Computed values

## gas-phase reaction Ru(C6H6) + Si(OH)(NH2)3 → RuH(OSi(NH2)3)(C6H6), second reactant: a molecular model of a silanol on nitride; surface modeled: silicon nitride
ωB97X-D3(BJ) (ωB97X-V for some structures) results
remark: the new group bends back onto the metal, which a surface may not allow
zero-point contribution to the reaction enthalpy: 8.2 kJ/mol